Computed values

When YMnIrGe₂ (I-4m2) is calculated with r2SCAN meta-GGA, the G-modulus is 69.5 GPa, the E-modulus is 177 GPa, the Poisson's ratio is 0.27, the density is 9.14 g/cm³, the inverse volume compressibility is 131 GPa and the A^U is 0.02.
We ran r2SCAN meta-GGA on CaPt₂AlSn (P4/nmm) and found that its G-modulus is 19.9 GPa, its E-modulus is 56.1 GPa, its Poisson's ratio is 0.41, its density is 9.45 g/cm³, its inverse volume compressibility is 92.8 GPa and its A^U is 1.9.
When Pb₂Zn₃(PO₄)₂(TeO₃)₂ (P2₁/c) is calculated with r2SCAN meta-GGA, the G-modulus is 30.4 GPa, the E-modulus is 79.5 GPa, the Poisson's ratio is 0.31, the density is 6.03 g/cm³, the inverse volume compressibility is 65.5 GPa and the A^U is 0.40. Experiment gives Pb2Zn3(PO4)2(TeO3)2 (monoclinic) a density of 6.003 g/cm³ (calculated from X-ray cell).
When ordered Mg₀.₂₅Zn₀.₇₅ (R-3m) is calculated with r2SCAN meta-GGA, the G-modulus is 36.5 GPa, the E-modulus is 94.7 GPa, the Poisson's ratio is 0.30, the density is 5.75 g/cm³, the inverse volume compressibility is 77.8 GPa and the A^U is 0.61.
We ran r2SCAN meta-GGA on La₅Pd₂In₁₉ (P4/mmm) and found that its G-modulus is 31.9 GPa, its E-modulus is 81.3 GPa, its Poisson's ratio is 0.28, its density is 7.65 g/cm³, its inverse volume compressibility is 60.3 GPa and its A^U is 0.01.
We ran r2SCAN meta-GGA on Ti2MoB6 (P6/mmm) and found that its G-modulus is 241 GPa, its E-modulus is 563 GPa, its Poisson's ratio is 0.17, its density is 5.55 g/cm³, its inverse volume compressibility is 280 GPa and its A^U is 0.16.
We ran r2SCAN meta-GGA on La2InN (Cmcm) and found that its G-modulus is 32.2 GPa, its E-modulus is 83.8 GPa, its Poisson's ratio is 0.30, its density is 6.91 g/cm³, its inverse volume compressibility is 69.9 GPa and its A^U is 1.3.
We ran r2SCAN meta-GGA on GdPd₂Ga (Pnma) and found that its G-modulus is 34.4 GPa, its E-modulus is 93.7 GPa, its Poisson's ratio is 0.36, its density is 9.88 g/cm³, its inverse volume compressibility is 114 GPa and its A^U is 0.45.
We ran r2SCAN meta-GGA on CaYZnAl (F-43m) and found that its G-modulus is 35.8 GPa, its E-modulus is 87.3 GPa, its Poisson's ratio is 0.22, its density is 3.83 g/cm³, its inverse volume compressibility is 51.7 GPa and its A^U is 0.96.
When LaY₄Te₅ (Immm) is calculated with r2SCAN+rVV10, the G-modulus is 26.0 GPa, the E-modulus is 69.0 GPa, the Poisson's ratio is 0.33, the density is 6.29 g/cm³, the inverse volume compressibility is 66.8 GPa and the A^U is 6.9.
We ran r2SCAN meta-GGA on MgSc3Hf2N6 (C2/m) and found that its G-modulus is 173 GPa, its E-modulus is 413 GPa, its Poisson's ratio is 0.19, its density is 7.34 g/cm³, its inverse volume compressibility is 224 GPa and its A^U is 0.01.
When Ba₄CaAl₅Sn (P-6m2) is calculated with r2SCAN meta-GGA, the G-modulus is 24.1 GPa, the E-modulus is 58.5 GPa, the Poisson's ratio is 0.21, the density is 4.14 g/cm³, the inverse volume compressibility is 34.2 GPa and the A^U is 0.05.